According to PBEsol on rescaled r2SCAN geometries, a free-standing 2.18 nm thick (111) film of NiSi2 in Fm-3m (21 atomic layers, both faces Si-terminated and cut 0.78 Å above the next Ni layer, 300 K, current along [10-1]) (remark: not checked against measurements) has a Sharvin conductance per unit width of 14.5 G₀/nm, a ballistic conductance normalised to cross-sectional area of 0.514 ×10¹⁵ S/m², a ballistic G/A as a fraction of the bulk value of 0.881 and a relative conductivity σ/σ_bulk (constant-τ approximation, same τ for both) of 0.679.
According to DD-RSH-CAM, Au_Si in β-Si₃N₄ in P6₃/m, hexagonal (remark: a charge may not be stable; the carriers may be the host's own) has a highest stable charge q of 3 e.
According to rev-vdW-DF2 on r2SCAN+rVV10 geometries, the reaction Si-O + NH3 → Si-NH2 + H-O of one molecule with one Si-O bond in amorphous Si₄₀O₇₀ (SiOₓ, x = 1.75) (mean over 3 typical bonds) (remark: barely checked against measurements; the glass is a bond-switching model; probably about 0.2 eV too low, to judge by coupled cluster on molecules; at some sites the attacked bond doesn't fully break; at some sites it includes the molecule's move from another atom, where it may react more easily) has an E_a (from the molecule's lowest state next to the bond) of 2.16 eV.
At the rev-vdW-DF2 level, a 5-layer stack of GaS in AbbA BccB CaaC AbbA BccB stacking (sites lettered from the bottom, anions in capitals) (remark: not checked against measurements) shows a VBM relative to the vacuum level above of -5.904 eV and a CB edge position vs. top vacuum level of -4.222 eV.
At the harmonic transition-state theory on r2SCAN+rVV10//rev-vdW-DF2 level, the surface reaction CHCHNH_ads → CHCHN_ads + H_ads on NiAl(110), Al/Ni termination (remark: the same calculation in rev-vdW-DF2 missed its lab check on barriers) shows a log10(k_1/s⁻¹), forward step, T = 200 °C of 0.9, a log10(k_1/s⁻¹), forward step, T = 300 °C of 3.0, a log10(k_1/s⁻¹), forward step, T = 400 °C of 4.5 and a log10 of the reverse rate constant in s⁻¹ at 300 °C, per site at unit coverages of 2.4.
According to r2SCAN + Landauer transport, P substituting for Si at the (110) twin boundary in MnP-type NiSi (1.47 solute atoms per nm²) (remark: this method missed its lab check on pure metals' clean boundaries; may not be converged) has an additional specific resistance due to the solute of 0 fΩ m², a specific resistance of 1.17 fΩ m², an average probability of electron reflection of 41.4 % and a G/A (Landauer) of 0.3546 ×10¹⁵ S/m².
According to r2SCAN, Nᵢ in alpha-Al₂O₃ in R3̄c, rhombohedral (in the lowest form on its migration path) (remark: depends on the cell's size; not checked against measurements) has a ΔV_rel (q = +3, E_F = E_V) of 11.6 Å3 and a V_rel (q = +3, E_F = CBM) of 35.5 Å3.
At the RPBE//r2SCAN+rVV10 level, the reaction Ru(tmm)(CO)3 → Ru(tmm)(CO)2* + CO (Ru(tmm)(CO)3 = tricarbonyl(trimethylenemethane)ruthenium) on model Ru native oxide: disordered RuO₂ overlayer on Ru(0001), 3.8 OH per nm² (1.57 nm² cell) (remark: r2SCAN+rVV10 missed its lab check on barriers; its electronic state is in doubt; one patch of a glass that a learned potential made; other bonds change too) shows a TS energy relative to separated reactants of 1.84 eV.
According to r2SCAN, Ta interstitial in a-TaB₂ (relaxed from the largest voids, mean over sites) (remark: a learned potential made the glass) has a Ta Bader charge at the local minimum of 1.26 e, a volume assigned to tantalum at rest by Bader partitioning of the charge density of 12.2 Å3, a magnetic moment of Ta at rest of 0.0 Bohr magnetons and a first-neighbour distance of the Ta atom at its local energy minimum of 2.22 Å.
At the r2SCAN ΔSCF on HSE06 geometries level, an O atom (bonded to 2 Si at 1.60 to 1.62 Å with an angle of 149°; 4.3 Å from the defect's centre; 4.2 Å into the amorphous SiO2 from the interface) at interstitial H (charge -1; 5.3 Å into the amorphous SiO2 from the interface) in a stack of SiO2 on Si(001) under 1.5% biaxial tension (remark: atoms' shifts narrowly missed their lab check; one small model of the interface) shows an O 1s chemical shift relative to the same atom in the absence of the defect of -0.53 eV.
At the r2SCAN level, Ru substituting for Al at the asymmetric 52.2° grain boundary (3 -4 0)/(2 -11 10) (Σ75) in CsCl-type RuAl (lowest arrangement found, 5.99 antisite atoms per nm²) (remark: not checked against measurements) shows an average segregation energy per antisite atom relative to a substitutional site in bulk RuAl (negative if bound) of -0.48 eV.
According to ωB97M-V/SMD//B3LYP-D4, the second intermediate in the aqueous cleavage of the Si-N bond of SiH(NH2)2-NHSiH3 (a cluster model of hydrogen-rich nitride or polysilazane) by water (3 further explicit waters, in pure water, associative path; at this point: adduct) has a Wiberg bond index of the Si–N bond to the leaving group of 0.43, a partial charge on the central Si from IAO population analysis of 1.52 e, a leaving N atom charge (IAO) of -0.95 e and a Wiberg bond order of the new Si–O bond of 0.78.
According to scalar-relativistic r2SCAN, the He–Ir pair (neutral atoms, isolated) (lowest electronic state found, spin-unrestricted) has a net number of unpaired spins at a separation of 0.35 Å of 1, a net number of unpaired spins at a separation of 0.4 Å of 1, a net number of unpaired spins at a separation of 0.45 Å of 1, a net number of unpaired spins at a separation of 0.5 Å of 1, a net number of unpaired spins at a separation of 0.6 Å of 1 and a net number of unpaired spins at a separation of 0.7 Å of 1.
According to PBE0-D3(BJ), gaseous AuCl(PF3) has a magnitude of the dipole moment of 4.15 D, an orbital energy of the HOMO of -8.21 eV, a calculated energy difference between the LUMO and the HOMO of 6.49 eV, a zero-point correction of 31.7 kJ mol⁻¹, an entropy at 298 K and standard pressure of 365 J/(mol K) and a harmonic vibrational frequency of the most intense IR band of 931 cm^-1.
According to r2SCAN, (Mg, Sn)-codoped w-GaN with Mg on 25% and Sn on 25% of cation sites (stress-free, one quasi-random Ga24Mg12Sn12N48 cell, single domain) (remark: not checked against measurements) has a piezoelectric coefficient e33 of 1.14 C/m², a piezoelectric coefficient e31 of -0.50 C/m², a piezoelectric coefficient e15 of -0.33 C/m² and a piezoelectric modulus e31,f of a laterally clamped film of -0.85 C/m².
According to HSE06 (relaxed in HSE06), an O vacancy with one H inside, in amorphous GaZnO (cation ratio Ga:Zn = 1:2) (mean over sites) (remark: a learned potential made the glass; not checked against measurements) has a lowest single-hop barrier from metal-bound H to hydroxyl, charge state +1 of 1.34 eV and a minimum one-step diffusion barrier for H hopping between metal neighbors in the +1 charge state of 1.85 eV.
At the rev-vdW-DF2 level, CH3CHCHC adsorbed on Ru(10-15) (remark: this method missed its lab check) shows a ΔE_form (ref. CH₄(g) and H₂(g)) of 2.21 eV.
According to B3LYP-D4/C-PCM, water attack on cluster-modeled GeTe (GeH₂(OH)-TeGeH₃) with Ge-Te bond rupture in aqueous solution (3 further explicit waters, in pure water, direct path with no adduct) (remark: this method missed its lab check) has a ΔG at 25 °C from the lower to the upper of the two points defining the ωB97M-V barrier of 77.5 kJ mol⁻¹.
According to r2SCAN, diffusion of the Pt_Ir-V_Ir complex in fcc Ir in Fm3̄m, cubic (path: the lowest for long-range travel) has a barrier height for migration of 2.70 eV.
According to r2SCAN on r2SCAN+rVV10 geometries, an F atom (bonded to W, and to Mo of the surface; one of 3 alike) of intact adsorbed WF6 on clean Mo(110) surface (coverage 0.89 per nm²) (remark: partly dissociated, with a bond stretched by over 18%; at best metastable, as a reacted form is lower) has an atoms-in-molecules (AIM) charge on F in the ground state of -0.68 e, a Q_Bader of F (final state, incl. core-hole charge) of -0.03 e, an adsorbate's uptake of Bader electrons in response to core ionisation (overstates the charge transfer) of 0.64 and an initial-state ΔBE(F 1s) range across like atoms (max − min) of 0.27 eV.
At the HSE06 on r2SCAN+rVV10 geometries level, Mg in place of Hf at the 180° domain wall on (010) in polar orthorhombic (Pca21) Hf0.5Zr0.5O2 (with the tetragonal pattern reversed and the polar layers in register, which is locally Pbca, cations ordered in planes that alternate along c, charge -2, defect at (0, 0, 0) of the non-polar parent's cell, one defect per 53 Å² of wall) (remark: not checked against measurements; uncorrected for its images' field, which can attract the wall) shows an E_b to the domain wall (positive if attractive) of 0.041 eV and an energy difference between the two domains (absolute value) of 0.001 eV.
At the ωB97M-V//ωB97X-D3(BJ) level, the gas-phase ion-pair formation e⁻ + Ru(allyl)Br(CO) → Ru(allyl)(CO)⁺ + Br⁻ + e⁻ (remark: not checked against measurements) shows a thermochemical threshold at 0 K of 7.03 eV.
At the r2SCAN+rVV10 level, SiF₄ adsorbed at the bare (100) face of cubic TaN, distorted (coverage 0.65 per nm², intact) (remark: partly dissociated, with a bond stretched by over 18%; the thin slab distorts; the surface is metastable, as it has a lower form) shows a sum of the net atomic Bader charges over the adsorbate of -1.11 e and a work function shift upon adsorption of 0.75 eV.
According to r2SCAN with HSE06 band edges, Cr_Mg in cubic MgO in Fm3̄m, cubic (in the growth that favours it most, with chemical potentials relative to the elements of 0 eV for Cr and -1.74 eV for Mg) (remark: the defect may not keep this charge in a larger cell; an unsure finite-size correction; not checked against measurements) has an energy of formation for net charge +4 with the electron chemical potential at the VBM of -3.91 eV.
According to rev-vdW-DF2 on r2SCAN+rVV10 geometries, one N2 molecule in SiO₂ glass of ordinary density modelled by the bond-switching method (at one cell's bottleneck, in a ring of 7 Si and 7 O atoms, centred 2.38 Å from the nearest atom of the undisturbed glass, closest contact N to O 2.55 Å) (remark: the same calculation in r2SCAN+rVV10 missed its lab check on average over such films; the glass is a bond-switching model) has a bottleneck energy of the easiest permeation path through the glass, relative to the permeant in vacuum of 0.67 eV and a migration energy E_m (deepest site to the peak of the lowest-barrier path across the glass) of 0.91 eV.
At the r2SCAN level, an In atom (bonded to 5 O at 2.07 to 2.22 Å) in a-In–Ga–Zn–O with cation ratio In:Ga:Zn = 4:1:1 (defect-free, quenched sample 2) (remark: such values missed their lab check, which had only other elements; a learned potential made the glass) shows a ¹¹⁵In quadrupole coupling C_Q (eQV_zz/h) of 263 MHz and a η (EFG) of 0.46.
At the PBEsol level, perovskite-type SrTiO₃ in which barium replaces 3 of the strontium atoms in 4 formula units (lowest arrangement found, (001) film at +3% biaxial strain, space group Pmm2, pseudocubic axes a ≤ b, single domain at 0 K and fixed strain) (remark: the same calculation in r2SCAN+rVV10 missed its lab check; for one orientation of the dopants; the cell is polar, so this may be a frozen ferroelectric's response; omits the quantum motion that keeps real SrTiO3 non-polar) shows a lowest principal static k-value of 21.9, a principal static dielectric constant ε_2 (ε_1 ≤ ε_2 ≤ ε_3) of 43.6 and a highest principal value of the static permittivity tensor of 72.7.
At the r2SCAN+rVV10//rev-vdW-DF2 level, the reaction TiBr4* + SiH3* → TiBr3* + SiH3Br* on Si-terminated C54-TiSi2(111) (remark: this method puts whole depositions too far uphill; a pose with a barely broken bond is lower) shows a ΔE_r (each adsorbed species calculated separately) of 0.37 eV.
At the HSE06 level, H-adatom-decorated Fe_W in isolated 1L 2H-WS₂ shows a most stable charge state for E_F at midgap of 0.00 e, a highest accessible stable charge state q of 1 e and a minimum stable charge state of -1 e.
According to r2SCAN+rVV10//rev-vdW-DF2, the reaction Mo((CH3)3CN)* → Mo(CH3C(CH2)(CH3)N)* + H* on Si-terminated hexagonal MoSi2(10-11) (remark: this method puts whole depositions too far uphill) has a ΔE_r (each adsorbed species calculated separately) of -0.02 eV.
At the r2SCAN with HSE06 band edges level, Ti on Sn's site in rutile SnO2 in P42/mnm (in the growth that favours it most, with chemical potentials relative to the elements of -4.39 eV for Ti and 0 eV for Sn) (remark: not checked against measurements) shows an energy of formation for net charge +2 with the electron chemical potential at the VBM of 0.20 eV, an energy of formation for net charge 0 with the electron chemical potential at the VBM of 0.38 eV and a defect formation energy E^f for a mid-gap Fermi level of 0.38 eV.
At the rev-vdW-DF2 level, the band of the wag of GeH2 bonded to Ge (one mode per cell) at the reacting site after the step Ge2H6(g) → Ge2H5* + H* (at neighbouring atoms of two dimers in one row (bare Si and bare Si)) on clean Si(001)-(2×1) surface (2.4 nm² cell) (remark: not checked against measurements; the product may have lower forms) shows an I_IR per cell (E ⊥ surface) of 22 km/mol.